MgHfRhIn (P4mm) by r²SCAN → Fermi-level DOS including spin-orbit effects 0.33 per eV per atom
La$_{2}$Ir$_{4}$CuSb$_{3}$ (P$\bar{4}$m2) by r²SCAN → Fermi-level DOS including spin-orbit effects 0.35 per eV per atom